Relaxed structures from a DFT study of these cases:
- W on Ga's site with added H near the interface of amorphous Al2O3 on β-Ga2O3(-201)
- W on Ga's site near the interface of amorphous Al2O3 on β-Ga2O3(-201)

They can include metastable forms and reference structures, such as a clean host or a free molecule. Learned potentials proposed many of the starting structures, and made any amorphous part.

A periodic cell (Al48Ga59HO162W, charge +2), relaxed in r2SCAN:
271
Lattice="10.5862 0 0 0.3246 10.5813 0 0 0 25.3893" pbc="T T T"
Al 0.477 9.922 0.024
Ga 5.992 8.677 0.135
Ga 3.701 6.651 0.212
Ga 7.837 0.141 0.422
Ga 9.897 2.239 0.356
Ga 1.708 4.226 0.453
O 3.399 4.852 0.798
O 5.471 6.935 0.77
O 7.628 9.069 1.03
O 1.002 2.658 1.076
O 0.425 5.514 1.055
O 8.417 6.135 1.136
O 4.784 9.951 1.091
O 9.604 0.461 1.169
O 3.9 1.909 1.232
O 6.22 4.019 1.152
O 6.671 1.435 1.252
O 2.627 7.693 1.258
O 10.507 8.485 1.285
O 1.866 10.425 1.295
O 8.816 3.382 1.375
Ga 6.477 5.874 2.006
Ga 4.362 3.756 2.071
Ga 2.1 1.593 2.223
Ga 1.06 7.179 2.219
Ga 8.716 8.013 2.173
Ga 3.231 9.27 2.15
Ga 5.087 0.788 2.414
Ga 7.288 2.892 2.475
Ga 9.398 4.942 2.451
Ga 10.863 10.107 2.616
O 2.781 3.209 3.139
O 4.959 5.301 3.108
O 7.145 7.347 3.138
O 9.917 6.708 3.236
O 3.338 0.376 3.283
O 5.527 2.514 3.321
O 7.69 4.63 3.337
O 2.09 6.028 3.402
O 4.309 8.184 3.396
O 1.515 8.825 3.379
O 9.286 9.435 3.444
O 0.651 1.067 3.476
O 10.537 3.921 3.541
O 6.479 10.247 3.494
O 8.348 1.757 3.581
Ga 3.805 6.488 3.923
Ga 1.675 4.355 4.039
Ga 6.011 8.525 3.987
Ga 7.819 0.091 4.136
Ga 10.031 2.259 4.127
Ga 3.221 0.513 5.136
Ga 9.777 6.877 5.103
Ga 5.412 2.63 5.176
Ga 7.589 4.757 5.183
Ga 1.406 8.949 5.211
O 4.919 0.947 5.711
O 7.102 3.075 5.742
O 9.29 5.203 5.709
O 0.869 7.28 5.723
O 3.085 9.429 5.739
O 3.691 6.596 5.829
O 2.086 1.715 5.929
O 4.25 3.829 5.9
O 1.512 4.482 5.905
O 6.431 5.955 5.902
O 8.632 8.05 5.923
O 5.888 8.703 5.876
O 7.713 0.252 5.979
O 9.893 2.383 5.978
O 10.824 10.156 5.968
Ga 0.526 1.141 6.942
Ga 2.709 3.242 6.925
Ga 4.883 5.367 6.886
Ga 1.925 6.216 6.906
Ga 7.078 7.476 6.915
Ga 4.137 8.336 6.891
Ga 8.136 2.017 6.997
Ga 10.313 4.141 6.961
Ga 9.252 9.585 6.951
Ga 6.284 10.469 6.958
O 3.14 5.003 7.927
O 5.303 7.108 7.933
O 2.575 7.75 7.926
O 9.347 0.762 7.994
O 6.581 1.427 7.993
O 0.946 2.899 7.966
O 8.763 3.559 8.001
O 0.377 5.656 7.985
O 7.492 9.217 7.975
O 4.743 9.87 7.969
O 1.569 0.09 8.182
O 3.747 2.196 8.183
O 5.905 4.319 8.189
O 8.086 6.411 8.174
O 10.286 8.525 8.199
Ga 1.415 8.969 8.62
Ga 3.275 0.507 8.72
Ga 5.436 2.635 8.745
Ga 9.78 6.841 8.738
Ga 7.597 4.747 8.764
Ga 9.244 0.863 9.845
Ga 0.812 3.028 9.811
Ga 3.033 5.101 9.769
Ga 5.208 7.244 9.779
Ga 7.41 9.338 9.831
O 0.346 1.343 10.405
O 2.51 3.453 10.392
O 4.683 5.595 10.417
O 6.872 7.68 10.418
O 9.103 9.76 10.437
O 1.415 9.092 10.519
O 3.16 0.65 10.591
O 8.099 2.072 10.632
O 5.335 2.754 10.619
O 10.221 4.179 10.626
O 7.479 4.859 10.642
O 1.828 6.225 10.6
O 9.59 6.96 10.591
O 4.131 8.469 10.635
O 6.273 10.569 10.599
Ga 1.407 0.299 11.591
Ga 6.549 1.512 11.624
Ga 3.581 2.387 11.596
Ga 8.689 3.613 11.647
Ga 5.739 4.502 11.63
Ga 0.209 5.721 11.64
Ga 7.898 6.603 11.649
W 2.44 7.838 11.586
Ga 4.735 10.026 11.609
Ga 10.053 8.66 11.734
O 0.688 7.387 12.504
O 4.176 3.935 12.618
O 2.974 9.633 12.635
O 10.779 10.231 12.602
O 4.78 1.159 12.685
O 2.051 1.781 12.651
O 6.959 3.268 12.7
O 6.334 6.034 12.686
O 8.521 8.116 12.711
O 7.58 0.424 12.847
O 1.307 4.665 12.847
O 9.099 5.375 12.752
O 9.751 2.547 12.874
O 5.718 8.924 12.865
O 3.473 6.869 12.972
Ga 0.867 2.979 13.334
Ga 9.286 0.846 13.355
Ga 2.995 5.08 13.381
Ga 5.247 7.273 13.447
Ga 7.402 9.348 13.431
Al 2.748 9.755 14.395
Al 4.671 1.182 14.479
Al 6.888 3.365 14.485
Al 9.111 5.529 14.549
H 2.822 7.427 14.932
O 4.403 10.138 14.948
O 6.288 1.752 14.954
O 8.531 3.894 15.05
O 1.272 0.25 15.137
O 2.194 8.157 15.074
O 9.085 0.996 15.199
O 0.886 3.037 15.224
O 5.66 4.511 15.172
O 2.896 5.036 15.199
O 10.758 5.87 15.217
O 3.543 2.291 15.324
O 7.966 6.685 15.313
O 5.269 7.373 15.321
O 7.252 9.495 15.283
O 9.973 8.758 15.648
Al 0.6 7.503 15.688
Al 6.386 6.048 15.889
Al 1.894 1.689 15.982
Al 7.239 0.707 16.134
Al 4.09 3.877 16.053
Al 9.503 2.736 16.221
Al 1.27 4.63 16.158
Al 5.484 9.096 16.2
Al 10.437 10.432 16.307
Al 8.321 8.338 16.437
O 5.597 0.202 17.023
O 7.877 2.304 17.019
O 0.052 1.502 17.096
O 10.388 4.113 17.175
O 1.254 7.194 17.336
O 8.664 10.286 17.284
O 2.594 4.176 17.371
O 6.799 5.25 17.401
O 6.678 8.146 17.368
O 3.929 9.175 17.372
O 2.585 1.191 17.587
O 5.029 3.484 17.643
O 1.056 9.745 17.552
O 9.137 7.145 17.696
Al 2.335 8.568 17.811
Al 4.087 0.288 17.939
Al 6.893 3.388 18.084
Al 1.013 0.736 18.387
Al 8.059 5.896 18.386
Al 3.75 4.123 18.694
Al 10.601 7.349 18.695
Al 7.792 0.552 18.873
Al 10.168 4.079 18.909
O 8.407 4.238 18.969
Al 6.636 8.299 19.149
O 6.605 1.909 19.168
O 10.683 5.732 19.54
O 2.311 8.069 19.541
O 4.153 5.565 19.642
O 4.367 0.477 19.688
O 7.578 9.638 19.738
O 0.498 2.837 19.785
O 7.458 6.811 19.75
O 4.971 8.36 19.76
O 9.191 0.708 19.875
O 10.341 8.583 19.907
O 1.203 0.214 19.995
O 3.473 2.956 19.988
Al 3.702 7.185 20.165
Al 5.209 2.084 20.305
Al 1.94 3.069 20.827
Al 4.431 9.745 20.825
Al 1.255 9.155 20.881
Al 9.066 9.612 20.908
Al 10.537 1.275 20.964
O 5.826 3.717 20.96
Al 0.326 5.817 21.31
Al 5.037 5.275 21.358
Al 7.983 6.493 21.427
O 1.654 4.656 21.658
O 9.246 5.234 21.817
O 4.103 6.84 21.827
O 2.93 9.428 21.782
O 0.96 7.34 21.932
O 8.67 8.03 21.923
O 10.606 10.223 21.92
O 5.404 1.472 21.984
O 1.559 1.841 21.971
O 6.409 6.224 22.098
O 5.561 9.319 22.102
O 9.501 2.209 22.231
O 8.16 10.568 22.306
O 4.282 4.374 22.75
Al 6.179 0.072 22.763
Al 5.62 3.124 22.785
Al 8.9 3.733 22.906
Al 5.505 7.642 22.854
Al 2.65 4.747 23.174
Al 9.255 0.658 23.251
O 7.205 3.702 23.488
Al 3.129 9.415 23.581
Al 1.752 1.718 23.7
Al 1.015 7.376 23.693
Al 8.65 8.277 23.689
O 6.943 7.955 23.993
O 3.079 0.536 24.1
O 2.067 3.405 24.154
O 2.213 6.141 24.18
O 9.905 7.029 24.195
O 4.288 8.157 24.191
O 1.538 8.955 24.237
O 0.247 1.018 24.351
O 5.298 2.411 24.416
O 9.78 4.152 24.387
O 9.425 9.72 24.394
O 6.231 10.493 24.51
O 8.279 1.661 24.662
Al 4.515 0.965 25.155
Al 6.847 2.881 25.16
Al 9.617 5.658 25.278

A periodic cell (Al48Ga59HO162W, net moment 2 μB), relaxed in r2SCAN:
271
Lattice="10.5862 0 0 0.3246 10.5813 0 0 0 25.3893" pbc="T T T"
Al 0.481 9.917 0.027
Ga 5.992 8.679 0.133
Ga 3.702 6.647 0.22
Ga 7.837 0.144 0.422
Ga 9.895 2.232 0.36
Ga 1.71 4.221 0.464
O 3.405 4.846 0.781
O 5.476 6.933 0.752
O 0.433 5.514 1.04
O 7.636 9.065 1.009
O 1.003 2.646 1.059
O 6.216 4.022 1.146
O 8.422 6.135 1.12
O 4.785 9.954 1.077
O 9.605 0.46 1.16
O 6.672 1.44 1.238
O 3.901 1.906 1.224
O 2.623 7.699 1.242
O 8.796 3.384 1.343
O 10.512 8.488 1.272
O 1.866 10.423 1.285
Ga 6.471 5.875 2.009
Ga 4.361 3.757 2.074
Ga 2.099 1.591 2.224
Ga 1.062 7.184 2.225
Ga 8.715 8.012 2.171
Ga 3.229 9.268 2.156
Ga 5.08 0.788 2.422
Ga 7.283 2.893 2.481
Ga 9.39 4.947 2.45
Ga 10.863 10.105 2.621
O 2.771 3.215 3.118
O 4.952 5.305 3.1
O 7.14 7.35 3.12
O 9.915 6.711 3.225
O 3.333 0.374 3.278
O 5.522 2.516 3.316
O 7.683 4.631 3.327
O 2.096 6.023 3.385
O 4.312 8.176 3.379
O 1.515 8.825 3.377
O 9.28 9.438 3.426
O 0.647 1.071 3.462
O 10.539 3.914 3.513
O 6.483 10.239 3.474
O 8.353 1.752 3.562
Ga 3.803 6.488 3.945
Ga 1.672 4.357 4.046
Ga 6.009 8.52 3.999
Ga 7.816 0.09 4.141
Ga 10.03 2.259 4.136
Ga 3.212 0.515 5.144
Ga 9.767 6.877 5.107
Ga 5.4 2.637 5.181
Ga 7.574 4.763 5.186
Ga 1.398 8.948 5.226
O 4.92 0.944 5.691
O 7.099 3.071 5.728
O 9.284 5.193 5.686
O 0.868 7.269 5.705
O 3.087 9.422 5.722
O 3.677 6.602 5.841
O 2.073 1.718 5.923
O 4.237 3.837 5.896
O 1.503 4.482 5.904
O 6.412 5.959 5.896
O 8.614 8.054 5.906
O 5.877 8.704 5.877
O 10.807 10.164 5.948
O 7.706 0.255 5.977
O 9.886 2.384 5.977
Ga 2.696 3.247 6.935
Ga 4.866 5.374 6.903
Ga 1.909 6.227 6.933
Ga 7.065 7.479 6.922
Ga 4.115 8.344 6.919
Ga 0.521 1.133 6.955
Ga 8.127 2.017 7.001
Ga 10.302 4.138 6.96
Ga 9.246 9.579 6.955
Ga 6.275 10.471 6.958
O 3.129 5.004 7.941
O 5.293 7.108 7.944
O 2.543 7.773 7.931
O 9.34 0.762 7.99
O 6.57 1.431 7.99
O 0.938 2.899 7.968
O 8.751 3.56 8
O 0.354 5.652 7.966
O 7.48 9.217 7.971
O 4.734 9.883 7.957
O 1.562 0.076 8.179
O 3.74 2.187 8.175
O 5.894 4.321 8.194
O 8.083 6.407 8.165
O 10.274 8.511 8.181
Ga 3.26 0.501 8.733
Ga 1.386 8.967 8.706
Ga 5.422 2.635 8.753
Ga 7.588 4.75 8.773
Ga 9.777 6.835 8.754
Ga 9.231 0.875 9.845
Ga 0.804 3.048 9.817
Ga 3.008 5.107 9.796
Ga 5.202 7.247 9.8
Ga 7.391 9.339 9.832
O 0.321 1.375 10.416
O 2.513 3.438 10.395
O 6.878 7.672 10.418
O 9.066 9.787 10.444
O 4.662 5.603 10.454
O 1.775 6.229 10.528
O 3.154 0.651 10.6
O 8.09 2.085 10.641
O 5.329 2.754 10.626
O 10.227 4.202 10.646
O 9.589 6.947 10.601
O 4.127 8.503 10.574
O 1.247 9.169 10.553
O 6.255 10.567 10.608
O 7.471 4.863 10.65
Ga 1.366 0.286 11.585
Ga 6.534 1.514 11.617
Ga 3.566 2.371 11.605
Ga 8.691 3.634 11.646
Ga 5.733 4.506 11.647
Ga 0.246 5.767 11.646
W 2.432 7.857 11.638
Ga 4.708 10.003 11.598
Ga 7.912 6.614 11.663
Ga 10.087 8.692 11.707
O 4.186 3.896 12.643
O 0.645 7.425 12.585
O 4.769 1.143 12.695
O 2.03 1.783 12.661
O 6.954 3.271 12.71
O 6.356 6.029 12.709
O 8.518 8.139 12.696
O 2.932 9.672 12.657
O 10.749 10.265 12.654
O 9.106 5.378 12.765
O 7.542 0.448 12.873
O 9.724 2.577 12.902
O 1.311 4.678 12.857
O 5.687 8.918 12.877
O 3.489 6.81 13.165
Ga 0.854 2.991 13.324
Ga 9.254 0.871 13.356
Ga 3.012 5.05 13.405
Ga 7.384 9.348 13.408
Ga 5.244 7.251 13.473
H 2.703 7.471 14.411
Al 2.752 9.763 14.409
Al 4.681 1.172 14.479
Al 6.888 3.362 14.483
Al 9.126 5.514 14.551
O 6.29 1.754 14.981
O 2.21 8.137 14.985
O 4.411 10.138 14.973
O 8.523 3.887 15.077
O 1.273 0.237 15.181
O 9.086 1.001 15.216
O 0.867 3.015 15.235
O 5.665 4.5 15.192
O 2.883 4.942 15.228
O 0.184 5.844 15.228
O 3.554 2.264 15.349
O 7.996 6.671 15.336
O 7.269 9.493 15.279
O 5.332 7.376 15.354
Al 0.646 7.492 15.614
O 10 8.74 15.652
Al 6.408 6.035 15.892
Al 1.899 1.688 15.991
Al 7.264 0.688 16.126
Al 4.099 3.852 16.063
Al 9.516 2.718 16.225
Al 1.276 4.61 16.168
Al 5.51 9.079 16.196
Al 10.47 10.418 16.288
Al 8.347 8.326 16.427
O 5.627 0.188 17.044
O 0.063 1.486 17.115
O 7.899 2.279 17.061
O 10.387 4.099 17.185
O 1.272 7.19 17.299
O 8.688 10.268 17.282
O 2.571 4.155 17.42
O 6.808 5.241 17.415
O 6.712 8.148 17.38
O 3.951 9.163 17.378
O 2.6 1.177 17.597
O 1.076 9.72 17.558
O 5.033 3.476 17.66
O 9.151 7.14 17.708
Al 2.36 8.541 17.786
Al 4.105 0.276 17.932
Al 6.905 3.388 18.093
Al 1.033 0.705 18.38
Al 8.069 5.901 18.39
Al 3.752 4.117 18.705
Al 10.628 7.357 18.67
Al 7.807 0.566 18.848
Al 10.177 4.085 18.914
O 8.417 4.247 18.988
Al 6.655 8.311 19.147
O 6.614 1.915 19.186
O 10.708 5.739 19.533
O 2.321 8.054 19.527
O 4.167 5.562 19.646
O 4.376 0.478 19.687
O 7.589 9.653 19.736
O 0.496 2.853 19.812
O 7.464 6.817 19.755
O 4.986 8.361 19.757
O 9.197 0.713 19.871
O 10.354 8.583 19.898
O 1.21 0.218 19.999
O 3.483 2.956 20.009
Al 3.717 7.185 20.156
Al 5.215 2.086 20.308
Al 1.944 3.075 20.837
Al 4.442 9.745 20.818
Al 1.26 9.154 20.875
Al 9.074 9.624 20.896
Al 10.542 1.283 20.957
O 5.835 3.721 20.968
Al 0.338 5.826 21.302
Al 5.048 5.279 21.361
Al 7.993 6.501 21.425
O 1.666 4.665 21.663
O 9.257 5.241 21.807
O 4.117 6.846 21.821
O 2.941 9.429 21.773
O 0.968 7.35 21.926
O 8.679 8.039 21.919
O 10.613 10.227 21.912
O 5.408 1.476 21.986
O 1.566 1.843 21.976
O 6.42 6.227 22.099
O 5.578 9.323 22.089
O 9.505 2.213 22.225
O 8.168 10.576 22.298
Al 6.189 0.076 22.759
Al 5.629 3.128 22.79
O 4.291 4.381 22.754
Al 8.907 3.738 22.9
Al 5.513 7.65 22.852
Al 9.262 0.66 23.249
Al 2.658 4.75 23.182
O 7.215 3.706 23.487
Al 3.136 9.421 23.576
Al 1.757 1.72 23.706
Al 1.022 7.381 23.688
Al 8.658 8.28 23.687
O 6.951 7.96 23.984
O 3.089 0.542 24.093
O 2.074 3.406 24.153
O 2.223 6.152 24.165
O 9.912 7.03 24.184
O 4.298 8.173 24.176
O 1.544 8.962 24.224
O 0.252 1.016 24.343
O 5.31 2.412 24.416
O 9.792 4.163 24.368
O 9.436 9.72 24.383
O 6.237 10.495 24.5
O 8.285 1.656 24.648
Al 4.526 0.964 25.159
Al 6.86 2.885 25.17
Al 9.627 5.659 25.273

A periodic cell (Al48Ga59HO162W, charge +1, net moment 1 μB), relaxed in r2SCAN:
271
Lattice="10.5862 0 0 0.3246 10.5813 0 0 0 25.3893" pbc="T T T"
Al 0.481 9.921 0.028
Ga 5.993 8.678 0.136
Ga 3.7 6.653 0.218
Ga 7.838 0.143 0.425
Ga 9.896 2.237 0.36
Ga 1.708 4.226 0.459
O 3.4 4.852 0.796
O 5.472 6.934 0.766
O 7.631 9.068 1.025
O 1.002 2.655 1.072
O 0.427 5.516 1.053
O 8.418 6.135 1.132
O 4.784 9.953 1.09
O 9.605 0.461 1.169
O 3.9 1.909 1.232
O 6.215 4.021 1.155
O 6.671 1.437 1.252
O 2.624 7.697 1.256
O 10.509 8.486 1.284
O 1.867 10.425 1.294
O 8.804 3.384 1.365
Ga 6.471 5.874 2.012
Ga 4.359 3.758 2.075
Ga 2.099 1.593 2.225
Ga 1.06 7.183 2.228
Ga 8.714 8.013 2.176
Ga 3.229 9.27 2.158
Ga 5.083 0.788 2.422
Ga 7.283 2.893 2.483
Ga 9.391 4.945 2.455
Ga 10.862 10.106 2.621
O 2.775 3.212 3.132
O 4.953 5.304 3.109
O 7.14 7.349 3.133
O 9.913 6.71 3.234
O 3.333 0.378 3.284
O 5.522 2.517 3.322
O 7.682 4.632 3.335
O 2.093 6.024 3.394
O 4.31 8.178 3.388
O 1.512 8.826 3.383
O 9.281 9.438 3.436
O 0.648 1.071 3.47
O 10.537 3.917 3.526
O 6.48 10.242 3.486
O 8.35 1.754 3.574
Ga 3.8 6.489 3.938
Ga 1.671 4.356 4.045
Ga 6.008 8.523 3.998
Ga 7.816 0.091 4.141
Ga 10.029 2.259 4.133
Ga 3.211 0.516 5.144
Ga 9.765 6.877 5.11
Ga 5.399 2.636 5.183
Ga 7.572 4.762 5.188
Ga 1.397 8.949 5.226
O 4.916 0.946 5.695
O 7.097 3.072 5.73
O 9.281 5.195 5.688
O 0.865 7.271 5.705
O 3.084 9.424 5.722
O 3.679 6.599 5.835
O 2.074 1.719 5.925
O 4.238 3.835 5.9
O 1.506 4.48 5.901
O 6.412 5.958 5.901
O 8.611 8.053 5.906
O 5.877 8.702 5.876
O 7.704 0.254 5.978
O 9.885 2.384 5.977
O 10.807 10.164 5.951
Ga 2.696 3.247 6.936
Ga 4.865 5.373 6.904
Ga 1.909 6.224 6.923
Ga 7.064 7.479 6.924
Ga 4.116 8.343 6.909
Ga 0.519 1.135 6.954
Ga 8.125 2.018 7
Ga 10.3 4.137 6.957
Ga 9.243 9.581 6.953
Ga 6.274 10.472 6.958
O 3.127 5.006 7.936
O 5.288 7.111 7.942
O 2.545 7.771 7.915
O 9.338 0.765 7.989
O 6.567 1.434 7.985
O 0.936 2.899 7.966
O 8.747 3.563 7.993
O 0.351 5.652 7.954
O 7.477 9.218 7.97
O 4.732 9.883 7.952
O 1.563 0.074 8.171
O 3.739 2.186 8.173
O 5.895 4.319 8.189
O 8.083 6.407 8.162
O 10.272 8.509 8.171
Ga 3.259 0.5 8.729
Ga 9.778 6.834 8.749
Ga 1.386 8.964 8.685
Ga 5.42 2.636 8.752
Ga 7.586 4.752 8.771
Ga 9.234 0.872 9.846
Ga 0.807 3.041 9.817
Ga 2.999 5.121 9.792
Ga 5.194 7.252 9.799
Ga 7.393 9.339 9.833
O 0.331 1.362 10.402
O 2.513 3.447 10.385
O 4.661 5.602 10.437
O 6.872 7.673 10.409
O 9.075 9.778 10.429
O 1.747 6.244 10.491
O 1.276 9.145 10.535
O 3.155 0.654 10.592
O 8.091 2.084 10.631
O 5.33 2.754 10.62
O 10.219 4.193 10.629
O 7.469 4.862 10.643
O 9.581 6.949 10.592
O 4.123 8.516 10.574
O 6.26 10.572 10.599
Ga 1.379 0.278 11.578
Ga 6.54 1.515 11.62
Ga 3.567 2.377 11.599
Ga 8.69 3.63 11.646
Ga 5.732 4.508 11.64
Ga 0.237 5.753 11.632
W 2.445 7.843 11.618
Ga 4.719 10.014 11.605
Ga 7.906 6.615 11.659
Ga 10.09 8.682 11.698
O 2.033 1.779 12.646
O 4.182 3.907 12.628
O 0.67 7.41 12.551
O 2.952 9.655 12.647
O 10.758 10.256 12.631
O 4.774 1.148 12.689
O 6.956 3.27 12.702
O 6.347 6.034 12.694
O 8.528 8.137 12.689
O 1.317 4.671 12.835
O 9.106 5.376 12.755
O 7.558 0.439 12.858
O 9.736 2.566 12.885
O 5.704 8.915 12.866
O 3.484 6.825 13.145
Ga 0.861 2.987 13.324
Ga 9.267 0.863 13.355
Ga 3.01 5.058 13.4
Ga 7.396 9.345 13.414
Ga 5.245 7.258 13.475
H 2.688 7.472 14.434
Al 2.753 9.762 14.405
Al 4.683 1.171 14.479
Al 6.893 3.361 14.482
Al 9.129 5.517 14.547
O 6.296 1.75 14.967
O 2.195 8.144 14.988
O 4.414 10.133 14.963
O 8.532 3.887 15.062
O 1.276 0.244 15.167
O 9.091 0.998 15.208
O 0.873 3.019 15.227
O 5.669 4.501 15.183
O 2.886 4.951 15.217
O 0.188 5.851 15.22
O 3.555 2.267 15.34
O 7.996 6.672 15.326
O 5.33 7.375 15.349
O 7.271 9.493 15.278
Al 0.639 7.495 15.639
O 9.996 8.744 15.654
Al 6.411 6.034 15.89
Al 1.902 1.689 15.989
Al 7.261 0.693 16.128
Al 4.1 3.855 16.06
Al 9.517 2.723 16.221
Al 1.28 4.614 16.164
Al 5.508 9.081 16.199
Al 10.467 10.421 16.293
Al 8.345 8.328 16.431
O 5.623 0.192 17.036
O 7.896 2.289 17.044
O 0.066 1.49 17.11
O 10.392 4.102 17.181
O 1.273 7.191 17.311
O 8.686 10.275 17.285
O 2.581 4.158 17.408
O 6.812 5.241 17.41
O 6.71 8.15 17.38
O 3.951 9.165 17.378
O 2.602 1.181 17.594
O 1.079 9.726 17.555
O 5.036 3.478 17.655
O 9.152 7.14 17.705
Al 2.36 8.546 17.796
Al 4.106 0.279 17.935
Al 6.907 3.387 18.089
Al 1.035 0.712 18.38
Al 8.071 5.898 18.389
Al 3.756 4.117 18.703
Al 10.624 7.354 18.678
Al 7.804 0.559 18.858
Al 10.178 4.082 18.911
O 8.419 4.243 18.984
Al 6.653 8.305 19.149
O 6.615 1.913 19.181
O 10.704 5.736 19.537
O 2.323 8.059 19.535
O 4.378 0.476 19.689
O 4.167 5.56 19.651
O 7.588 9.647 19.742
O 0.497 2.849 19.809
O 7.466 6.813 19.755
O 4.986 8.358 19.765
O 9.193 0.71 19.881
O 10.354 8.582 19.904
O 1.208 0.218 19.999
O 3.485 2.956 20.006
Al 3.716 7.183 20.163
Al 5.218 2.084 20.31
Al 1.946 3.072 20.834
Al 4.441 9.743 20.822
Al 1.261 9.156 20.876
Al 9.074 9.62 20.901
Al 10.541 1.282 20.96
O 5.836 3.718 20.974
Al 0.337 5.822 21.305
Al 5.048 5.276 21.363
Al 7.993 6.496 21.427
O 1.666 4.661 21.665
O 9.257 5.238 21.817
O 4.113 6.842 21.829
O 2.939 9.429 21.779
O 0.968 7.343 21.933
O 8.678 8.035 21.923
O 10.613 10.227 21.92
O 5.41 1.473 21.99
O 1.566 1.843 21.977
O 6.42 6.226 22.103
O 5.568 9.322 22.103
O 9.505 2.211 22.234
O 8.166 10.568 22.311
Al 6.186 0.073 22.765
Al 5.629 3.126 22.791
O 4.292 4.38 22.76
Al 8.907 3.737 22.906
Al 5.512 7.645 22.855
Al 2.658 4.75 23.18
Al 9.263 0.658 23.251
O 7.214 3.706 23.495
Al 3.135 9.418 23.579
Al 1.757 1.72 23.706
Al 1.02 7.379 23.693
Al 8.656 8.281 23.688
O 6.949 7.959 23.993
O 3.086 0.539 24.101
O 2.072 3.407 24.159
O 2.22 6.147 24.18
O 9.91 7.031 24.195
O 4.294 8.163 24.19
O 1.544 8.958 24.235
O 0.252 1.018 24.352
O 5.306 2.412 24.421
O 9.788 4.157 24.386
O 9.433 9.72 24.394
O 6.236 10.494 24.512
O 8.282 1.659 24.662
Al 4.522 0.966 25.16
Al 6.855 2.884 25.169
Al 9.622 5.661 25.279
